DFT results

Calculations on the monoclinic CaZnP(110) surface (#12) (film thickness 14.9 Å) with BEEF-vdW yield an E_vac − EF of 3.9 eV.
Calculations on Ca9Ag18Cd2Ga16 (Cm) (middle pair) with DFT-PBEsol (remark: doubtful) yield a pair interaction energy E_int (negative values indicate attraction) of 0.027 eV.
With PBEsol+DMFT, we obtain for the tetragonal antiperovskite Cr3NAs(100) surface (film thickness 5.3 Å) a maximum dynamically screened moment of a d shell in the paramagnetic state of 3.421 μ_B and a max. instantaneous d moment of 3.684 μ_B.
Calculations on monoclinic Sc4SeS3Te2 (#8) with DFT-HSE06 yield a calculated energy gap of 0.9 eV.
With DFT-r2SCAN, we obtain for Ba2Sr6Au (Fm-3m) a calculated energy gap of 0.0 eV.
Calculations on tetragonal CaMnRuGe2 (#119) with PET-OMat-S (machine-learned potential) yield a shear modulus (VRH average) of 45.51 GPa, an E_VRH of 116.6 GPa, a stiffness matrix element C11 of 135.5 GPa, a stiffness matrix element C12 of 51.56 GPa, a stiffness matrix element C13 of 71.25 GPa and a stiffness matrix element C33 of 143.3 GPa.
With r2SCAN+D3(BJ)-ATM, we obtain for the rhombohedral Ag2Cu5(11-20) surface (#166) (film thickness 4.0 Å) an E_vac − EF of 4.3 eV.
With PET-OMAD-S (machine-learned potential), we obtain for cubic SrCdNi6O8 (#200) a shear modulus (VRH average) of 83.48 GPa, an E_VRH of 218.7 GPa, a highest Γ-point phonon frequency of the simulation cell of 519.9 cm⁻¹, a mixing energy relative to CdNi3O4 and SrNi3O4 in the Pm-3n structure of -3.354 meV/atom, a Poisson's ratio from the Hill-averaged bulk and shear moduli of 0.310 and a vL (polycrystal) of 6.588 km s⁻¹.
With HSEsol, we obtain for the orthorhombic Y3Sc2InN6(010) surface (#65) (film thickness 14.2 Å) a valence band maximum below the vacuum level of 4.0 eV.
Calculations on tetragonal NaAgAl2Se4 (#82) with AM05 (remark: doubtful: it includes the strain energy of another functional's geometry) yield a formation energy per atom of -0.7 eV/atom.
With DFT-PBEsol, we obtain for the monoclinic Ti3Mo5(010) surface (#12) (film thickness 11.2 Å) a surface energy of 2.6 J/m².
Calculations on a neutral vacant Al site (8-fold site) in tetragonal RuNi4Al5 (#83) (30-atom supercell, elemental reference states) with PET-OMat-S (machine-learned potential) yield a ΔEf of 2.5 eV.